Simulation summary

Q: What does r2SCAN with spin–orbit coupling give for hexagonal Rb3K3Te2S4 (P-62m, No. 189)?
A: The spin-orbit-induced spin splitting in the valence band is 0.00 meV and the conduction band spin-splitting energy is 0.00 meV.

Task: estimate the r2SCAN with spin–orbit coupling result for hexagonal YZn3N3 (P63/mmc, No. 194).
Answer: spin-orbit-induced spin splitting in the valence band 0.00 meV, valence-band linear Rashba/Dresselhaus spin-splitting coefficient 0.00 eV Å, conduction band spin-splitting energy 0.00 meV and CB spin-splitting coefficient α 0.00 eV Å

Task: estimate the r2SCAN with spin–orbit coupling result for Sc3NTe3 (P21/c).
Answer: spin-orbit-induced spin splitting in the valence band 0.00 meV, valence-band linear Rashba/Dresselhaus spin-splitting coefficient 0.00 eV Å, conduction band spin-splitting energy 0.00 meV and CB spin-splitting coefficient α 0.00 eV Å

Q: What does r2SCAN with spin–orbit coupling give for tetragonal CuInBr4 (P-42c, No. 112)?
A: The spin-orbit-induced spin splitting in the valence band is 0.00 meV, the valence-band linear Rashba/Dresselhaus spin-splitting coefficient is 0.07 eV Å and the conduction band spin-splitting energy is 0.00 meV.

Task: estimate the r2SCAN with spin–orbit coupling result for monoclinic Tl3OF (P21/m, No. 11).
Answer: spin-orbit-induced spin splitting in the valence band 0.00 meV, valence-band linear Rashba/Dresselhaus spin-splitting coefficient 0.00 eV Å, conduction band spin-splitting energy 0.00 meV and CB spin-splitting coefficient α 0.00 eV Å

Task: estimate the r2SCAN with spin–orbit coupling result for trigonal ordered Cs0.5K0.5TlTe (P-3m1, No. 164).
Answer: spin-orbit-induced spin splitting in the valence band 0.00 meV, valence-band linear Rashba/Dresselhaus spin-splitting coefficient 0.00 eV Å, conduction band spin-splitting energy 0.00 meV and CB spin-splitting coefficient α 0.00 eV Å

Task: estimate the r2SCAN with spin–orbit coupling result for monoclinic Sn5Se4 (P21/c, No. 14).
Answer: spin-orbit-induced spin splitting in the valence band 0.00 meV, valence-band linear Rashba/Dresselhaus spin-splitting coefficient 0.00 eV Å, conduction band spin-splitting energy 0.00 meV and CB spin-splitting coefficient α 0.00 eV Å

Task: estimate the r2SCAN with spin–orbit coupling result for orthorhombic TiGeO4 (Cmmm, No. 65).
Answer: spin-orbit-induced spin splitting in the valence band 0.00 meV, valence-band linear Rashba/Dresselhaus spin-splitting coefficient 0.00 eV Å, conduction band spin-splitting energy 0.00 meV and CB spin-splitting coefficient α 0.00 eV Å

Task: estimate the r2SCAN with spin–orbit coupling result for monoclinic LiNiPaSe3 (P21/m, No. 11).
Answer: spin-orbit-induced spin splitting in the valence band 0.00 meV, valence-band linear Rashba/Dresselhaus spin-splitting coefficient 0.00 eV Å, conduction band spin-splitting energy 0.00 meV and CB spin-splitting coefficient α 0.00 eV Å

Task: estimate the r2SCAN with spin–orbit coupling result for orthorhombic CsRbAgBi (Ama2, No. 40).
Answer: spin-orbit-induced spin splitting in the valence band 45 meV, conduction band spin-splitting energy 5 meV and CB spin-splitting coefficient α 0.35 eV Å

Q: What does r2SCAN with spin–orbit coupling give for rhombohedral KLi2SbCl6 (R-3, No. 148)?
A: The spin-orbit-induced spin splitting in the valence band is 0.00 meV, the valence-band linear Rashba/Dresselhaus spin-splitting coefficient is 0.00 eV Å, the conduction band spin-splitting energy is 0.00 meV and the CB spin-splitting coefficient α is 0.00 eV Å.

Task: estimate the r2SCAN with spin–orbit coupling result for Ca5PbS6 (C2/m).
Answer: spin-orbit-induced spin splitting in the valence band 0.00 meV, valence-band linear Rashba/Dresselhaus spin-splitting coefficient 0.00 eV Å, conduction band spin-splitting energy 0.00 meV and CB spin-splitting coefficient α 0.00 eV Å